Simulation summary

- amorphous HfO₂ film surface carrying 6.7 fluorine atoms per nm², reaction Hf(py)2* + 4 F* → Hf vacancy + HfF4(py)2(g) (py = pyridine) at a top Hf atom (originally bonded to 5 F and 1 O), A = 1.19 nm² per surface cell: RPBE//r2SCAN+rVV10 (remark: not checked against measurements; a state may be metastable; one patch of a glass that a learned potential made; the surface is metastable, as it has a lower form) desorption energy of the etch product 0.98 eV
- bare α-Al2O3(0001), reaction AlCl3(py)2* + 3 H* (on O) → Al vacancy holding 3 H + AlCl3(py)2(g) (py = pyridine) at a top Al atom (originally bonded to 3 O), 1.37 nm² cell: r2SCAN+rVV10 (remark: not checked against measurements; a state may be metastable; crowded by its periodic images) desorption energy of the etch product 2.70 eV
- HfF₄ in the amorphous phase, reaction Hf(CO)* + 4 F* → Hf vacancy + HfF4(CO)(g) at a top Hf atom (originally bonded to 6 F), A = 1.39 nm² per surface cell: RPBE//r2SCAN+rVV10 (remark: not checked against measurements; one site of one small amorphous model) desorption energy of the etch product 0.58 eV
- α-AlF₃(011̄2) with a single AlF₃ ad-unit, reaction Al(C2H5)2* + F* → AlF(C2H5)2(g) at the added Al atom (originally bonded to 5 F), A = 1.92 nm² per surface cell: rev-vdW-DF2//r2SCAN+rVV10 (remark: not checked against measurements; a state may be metastable) desorption energy of the etch product 2.59 eV
- (100)-oriented β-ZrF₄ surface, reaction Zr(CH3)4* → Zr vacancy + Zr(CH3)4(g) at a top Zr atom (originally bonded to 6 F), A = 1.54 nm² per surface cell: r2SCAN+rVV10 (remark: not checked against measurements) desorption energy of the etch product 2.17 eV
- (101̄4) NiCl₂ with one additional NiCl₂ unit, reaction Ni(PMe3)* + 2 Cl* → NiCl2(PMe3)(g) at the added Ni atom (originally bonded to 4 Cl), A = 1.44 nm² per surface cell: RPBE//r2SCAN+rVV10 (remark: not checked against measurements; a structure isn't fully relaxed; another spin state is close in energy) desorption energy of the etch product 0.13 eV
- fivefold site on the (011̄2) surface of GaF₃, reaction Ga(NH3)* + 3 F* → Ga vacancy + GaF3(NH3)(g) at a top Ga atom (originally bonded to 5 F), A = 2.01 nm² per surface cell: HSE06-D3(BJ)//r2SCAN+rVV10 (remark: not checked against measurements) desorption energy of the etch product 4.98 eV
- SnF₄(001), reaction Sn(TMEDA)* + 4 F* → Sn vacancy + SnF4(TMEDA)(g) (TMEDA = tetramethylethylenediamine) at a top Sn atom (originally bonded to 6 F), A = 1.65 nm² per surface cell: rev-vdW-DF2//r2SCAN+rVV10 (remark: not checked against measurements) desorption energy of the etch product 3.06 eV
- fluorine-passivated wurtzite ZnO(101̄0) with 11.9 fluorine atoms per nm², reaction Zn(hfac)* + F* → Zn vacancy + ZnF(hfac)(g) at a top Zn atom (originally bonded to 4 F and 1 O), A = 1.34 nm² per surface cell: ωB97M-V//r2SCAN+rVV10 (remark: not checked against measurements; the surface is metastable, as it has a lower form) desorption energy of the etch product 2.51 eV
- AlOF in the amorphous phase, reaction Al(Me2amd)* + 2 F* → Al vacancy + AlF2(Me2amd)(g) (Me2amd = N,N'-dimethylacetamidinate) at a top Al atom (originally bonded to 4 F and 2 O), restructured surface, 1.39 nm² supercell: r2SCAN+rVV10 (remark: not checked against measurements; one site of one small amorphous model) desorption energy of the etch product 5.56 eV
- MgCl₂(101̄4), reaction Mg(OCH3)* + Cl* → Mg vacancy + MgCl(OCH3)(g) at a top Mg atom (originally bonded to 5 Cl), A = 1.56 nm² per surface cell: RPBE//r2SCAN+rVV10 (remark: not checked against measurements) desorption energy of the etch product 2.49 eV
- CoCl₂(101̄4), reaction Co(OCH3)2* → Co vacancy + Co(OCH3)2(g) at a top Co atom (originally bonded to 5 Cl), A = 1.49 nm² per surface cell: ωB97M-V//r2SCAN+rVV10 (remark: not checked against measurements) desorption energy of the etch product 3.96 eV
- fluorinated (1̄11) surface of monoclinic HfO₂ with 18.3 F atoms per nm², reaction Hf(NMe2)3* + F* → Hf vacancy + HfF(NMe2)3(g) at a top Hf atom (originally bonded to already come out onto the surface, 6.3 Å from its site, and has 6 F), restructured surface, 1.31 nm² supercell: r2SCAN+rVV10 (remark: not checked against measurements; the surface has many rebuilt forms, and lower ones may exist; the surface is metastable, as it has a lower form) desorption energy of the etch product 3.09 eV